Calculated properties

According to r²SCAN-D4//PBE0-D3(BJ), the gas-phase reaction Rh(MeCp)(CO)2 + NH3 → Rh(NH2)(CO)2 + MeCpH (remark: not checked against measurements) has a ΔH(298 K) of reaction of 172.8 kJ mol⁻¹.

At the r²SCAN+rVV10 level, dichlorodimethylsilane adsorbed on bare (100) face of TiN (slab cell with a surface area of 1.16 nm²) (remark: not checked against measurements) shows a molecular adsorption energy (negative if bound) of -1.60 eV.

According to r²SCAN on HSE06 geometries, a vacancy on the silicon sublattice in sinoite (Si2N2O) (charge -3, spin 1/2, about C1 symmetry, nucleus: N with 2 Si at 1.63 to 1.64 Å, 2.77 Å from the atom with the most spin) has a ¹⁴N quadrupole coupling constant e²qQ/h of -1.28 MHz and a net spin within the atom's Voronoi cell of 0.203 electrons.

According to rev-vdW-DF2//r²SCAN+rVV10, the reaction [C6H5N]H* + MoO2Cl2 → [C6H5N]MoO2Cl* + HCl at a full inhibitor layer of aniline (bound by aniline → C6H6N* + ½ H2; 2.0 per nm²) on bare Co(0001) (1.47 nm² cell) (remark: not checked against measurements; the separated products may be too high) has an energy of the separated products relative to the separated reactants of -1.08 eV.

At the harmonic transition-state theory on r²SCAN+rVV10//rev-vdW-DF2 level, CHCCHCHCC* → CHCCH* + CHCC* on Si-terminated PtSi(011) (b < a < c) (remark: the same calculation in rev-vdW-DF2 missed its lab check on barriers) shows a log10 of the forward rate constant in s⁻¹ at 200 °C of -10.7, a log10 of the forward rate constant in s⁻¹ at 300 °C of -6.5, a log10 of the forward rate constant in s⁻¹ at 400 °C of -3.6 and a log10(k_rev/s⁻¹) at 300 °C, per site at unit coverages of -1.4.

At the transition-state theory on r²SCAN+rVV10 level, the reaction Ru(dmbd)(CO)3 → Ru(dmbd)(CO)2* + CO* (Ru(dmbd)(CO)3 = tricarbonyl(2,3-dimethylbutadiene)ruthenium) at a full inhibitor layer of butanethiol (bound by BuSH → C4H9S* + ½ H2; 5.7 per nm²) on bare Ru(0001) (1.57 nm² cell, gas at 10 Pa) (remark: not checked against measurements; from a constrained structure, not a true saddle; other bonds change too; the final products' energy is unknown; the inhibitors move aside, over an unknown barrier; the top may be a constrained point on the way into the layer; with estimated vibrations) shows a log10(r_net / s⁻¹) per site at 150 °C, competing reactions neglected of -41.1, a log10(r_net / s⁻¹) per site at 250 °C, competing reactions neglected of -33.8 and a log10(r_net / s⁻¹) per site at 350 °C, competing reactions neglected of -28.8.

According to r²SCAN, wurtzite AlN doped with 25% Sc on the cation sites ((0001) thin film, in-plane biaxial strain 0%, one Al36Sc12N48 quasirandom supercell, homogeneous ferroelectric switching along the path through the planar h-BN-like configuration) (remark: not checked against measurements) has an energy barrier for polarization reversal of 291.5 meV per formula unit and an energy difference between the reversed and initial states at fixed dopant positions of 4.0 meV per formula unit.

At the ωB97M-V//ωB97X-D3(BJ) level, the ionizing electron–YCl3(OH2) collision in the gas phase that yields the YCl3 cation, a neutral H2O fragment and 2 free electrons (remark: not checked against measurements) shows a 0 K thermochemical limit for the reaction of 11.79 eV.

According to HISS, N on O's site in amorphous InGaZnO4 (cooled at 3 K/ps) (at an O site originally bonded to Ga at 1.85 Å, Zn at 1.96 Å, In at 2.16 Å, In at 2.38 Å, Fermi level at the conduction band minimum, against ½N2 and ½O2) (remark: a learned potential made the glass; not checked against measurements, and a related check on crystals missed; a single hole may be bound too weakly; one site in one model) has a formation energy at charge 0 of 5.35 eV.

According to B2GP-PLYP-D3(BJ)//ωB97X-D3(BJ), the gas-phase dissociation InBr3 → InBr2 + Br (remark: not checked against measurements) has a 0 K bond dissociation energy of 3.11 eV.

According to CCSD(T)//ωB97X-D3(BJ), the gas-phase dissociative ionization e⁻ + PCl2Br → PCl2⁺ + Br + 2 e⁻ (remark: not checked against measurements) has a 0 K thermochemical limit for the reaction of 11.15 eV.

According to r²SCAN, monoclinic Hf0.5Zr0.5O2 (P21/c) missing 3.12% of its O atoms, with the resulting vacancies uncompensated (0% biaxial strain relative to the polar phase's (001) plane, lowest-energy orientation for this phase, one Hf16Zr16O62 SQS cell) (remark: not checked against measurements) has a smallest of the three pseudocubic lattice parameters of 5.052 angstrom, a second-longest pseudocubic lattice parameter of 5.261 angstrom and a largest pseudocubic lattice parameter of 5.273 angstrom.

At the r²SCAN+rVV10 level, tetrakis(dimethylamido)hafnium adsorbed on a full inhibitor layer of butylphosphonic acid (bound by BuPO3H2 + OH* → PC4H10O3* + H2O; 4.5 per nm²), less one molecule per cell, on m-ZrO2(-111) hydroxylated with 4.5 bridging OH nm⁻² (slab cell with a surface area of 1.33 nm²) (remark: the reference layer relaxed to a lower form) shows a shortest distance from the molecule's Hf to an inhibitor's H of 3.08 angstrom, a precursor Hf height relative to the top of the undisturbed layer (highest heavy atom) of 1.7 angstrom and a sum of the Bader net atomic charges over the adsorbed molecule of 0.02 e.

At the transition-state theory on HSE06-D3(BJ)//r²SCAN+rVV10 level, the reaction O-H* + HfCl4 → O-HfCl3* + HCl at a full inhibitor layer of 2,2,6,6-tetramethyl-3,5-heptanedione (enol) (bound by Hthd + OH* → C11H19O2* + H2O; 1.4 per nm²) on amorphous SiO2 with 4.1 OH/nm² (lateral cell area 1.45 nm², under 10 Pa of gas) (remark: not checked against measurements; a higher saddle may lie on the way; an unconfirmed saddle; one patch of a glass that a learned potential made; the reference layer relaxed to a lower form; the slab has a lower form; with estimated vibrations) shows a log10(r_net / s⁻¹) per site at 150 °C, competing reactions neglected of 3.5, a log10(r_net / s⁻¹) per site at 250 °C, competing reactions neglected of 2.7 and a log10(r_net / s⁻¹) per site at 350 °C, competing reactions neglected of 2.1.

At the DD-PBE0 on HSE06 geometries level, indium substituting for aluminum in sapphire (Al2O3) (charge -1, spin 1/2, about C3 symmetry, nucleus: Al with 6 O at 1.85 to 1.99 Å, 4.84 Å from the atom with the most spin, mean of 3 alike) (remark: this charge is never the stable one) shows a ²⁷Al nuclear quadrupole coupling constant (NQCC) of 2.43 MHz and a net spin within the atom's Voronoi cell of 0.002 electrons.

According to transition-state theory on rev-vdW-DF2//r²SCAN+rVV10, pyrrole adsorbed on non-crystalline Si3N4 with 4.3 surface NH2 and 4.3 surface NH per square nanometer (lateral cell area 1.16 nm², under 10 Pa of gas) (remark: not checked against measurements; one patch of a glass that a learned potential made; the slab has a lower form) has a log10 θ_eq of the intact molecule at 250 °C, neglecting reactions of -5.8.

At the HSE06 level, a Si atom (bonded to 4 O at 1.61 to 1.63 Å; 5.4 Å into the amorphous SiO2 from the interface) in a stack of SiO2 on 4H-SiC(11-20) (remark: one small model of the interface) shows a ground-state IAO charge of Si of 1.85 e.

According to r²SCAN on r²SCAN+rVV10 geometries, the reaction Si-O + NH3 → Si-NH2 + H-O of one molecule with one Si-O bond in amorphous SiO_x (x = 1.75) in a supercell of composition Si40O70 (attack on Si bonded to 3 O and 1 Si at one representative 1.63 Å bond, leaving O bonded to 2 Si, 144° bond angle at that O) (remark: barely checked against measurements; the glass is a bond-switching model; probably about 0.2 eV too low, to judge by coupled cluster on molecules) has an E_TS (vs. free gas + empty glass) of 2.31 eV and an E_act with respect to the molecule's most favorable state next to the bond of 2.64 eV.

According to ωB97X-D3(BJ), the gas-phase silylation RhCl(CO)2 + SiHCl3 → Rh(SiCl3)(CO)2 + HCl has a reaction entropy change ΔS at 298 K and a pressure of 1 bar of -25.1 J/(mol K) and a ΔZPE of reaction of -7.2 kJ mol⁻¹.

According to r²SCAN + Boltzmann transport, C49 HfSi2 (Cmcm) (remark: this method missed its lab check) has a phonon-limited electrical resistivity along a at 373 K of 18.6 micro-ohm cm, an electron-phonon resistivity at 373 K along [010] of 47.5 micro-ohm cm, a phonon-limited electrical resistivity along c at 373 K of 15.4 micro-ohm cm and an average electrical resistivity over crystal directions at 373 K, phonon scattering only of 21.5 micro-ohm cm.

According to r²SCAN+rVV10, one triplet O2 molecule in organosilicate glass (SiCOH) with two methyl groups to three Si (modelled as Si27C18O45H54) (at one cell's lowest site, centred 2.62 Å from the nearest atom of the undisturbed glass, closest contact O to H 2.61 Å, at rest) (remark: the glass is a bond-switching model; the search can miss sites where the gas takes an electron or reacts) has a largest harmonic wavenumber of the guest species with the host immobilized of 1630 cm⁻¹, a rigid-host harmonic frequency ω of guest mode 2 (in descending order of frequency) of 90 cm⁻¹, a 3rd highest harmonic frequency of the guest (host atoms fixed) of 90 cm⁻¹, a 4th highest harmonic frequency of the guest (host atoms fixed) of 80 cm⁻¹, a 5th highest harmonic frequency of the guest (host atoms fixed) of 60 cm⁻¹ and a 6th highest harmonic frequency of the guest (host atoms fixed) of 40 cm⁻¹.

According to DD-r²SCAN, a pair made of a vacancy on the gallium sublattice and oxygen substituting for phosphorus in GaP (most stable configuration of each charge state) (remark: not checked against measurements) has a charge-state -1 relaxation volume, Fermi level pinned to the valence band edge of -22.3 Å³, a relaxation volume for q = -1, E_F at the CBM of -19.4 Å³, a (dE_f/dε_∥)_min over orientations, (001) biaxial strain, tension positive, q = -1, E_F = E_VBM of 113 meV/%, a max. slope of formation energy vs. (001) biaxial tensile strain across orientational variants of the defect, q = -1, E_F = VBM of 160 meV/%, a dE_f/dε for uniaxial stress ∥ [110] (ε > 0 in tension, q = -1, E_F = E_VBM, min. over orientations) of 29 meV/% and a maximum strain derivative of the defect formation energy over orientations, uniaxial tension along [110], charge state -1, Fermi level at the VBM of 128 meV/%.

At the one-shot HSE06 on r²SCAN+rVV10 orbitals and geometries level, a substrate-free Hf0.5Zr0.5O2 film 5 cation layers thick, cut parallel to the (101) plane of the tetragonal P42/nmc crystal (indexed with a = 3.6 Å, b = 3.6 Å, c = 5.2 Å, alternating Hf/Zr planes, -1.5% in-plane biaxial strain, unpassivated) (remark: not checked against measurements; the k-mesh can miss a band edge) shows an electron affinity χ of the positively poled surface, referenced to the bulk conduction band minimum of 2.37 eV and a χ (bulk CBM, P⁻ surface) of 2.43 eV.

According to rev-vdW-DF2//r²SCAN+rVV10, the removal of one surface atom as HfF4(g) on F-substituted m-HfO2(-111), initially bare, with 10.7 O per nm² removed and 2 F added for each (A = 1.31 nm² per surface cell) (remark: not checked against measurements; a rebuilt layer, which a real surface needn't reach; an upper bound) has a removal energy of the most easily removed site found, with surface species providing any ligands of 2.77 eV.